Computed values

## Ti(OH)4(H2O)2 + C6H15NO3 = Ti(C6H13NO3)(OH)2 + 4 H2O (aqueous), ligand, in any protonation state: triethanolamine
ωB97M-V/C-PCM//B3LYP-D4 with no outer waters results
remark: not checked against measurements, and ωB97M-V/SMD's mean absolute error on binding constants is 9.3 log units
log10 of the equilibrium constant at 25 °C: 13.5